monoclinic hafnia, substitutional chromium impurity at the hafnium site, charge +2, spin 1, about C1 symmetry, nucleus: Hf with 7 O at 2.03 to 2.24 Å, 3.08 Å from the atom with the most spin by DD-PBE0 on HSE06 geometries (remark: hardly checked against measurements for such a metal; a lower, rearranged state exists; the isotropic part lacks core polarization) -> isotropic ¹⁷⁷Hf hyperfine coupling a 18.7 MHz, axial ¹⁷⁷Hf hyperfine coupling b (A∥ = a + 2b) 1.11 MHz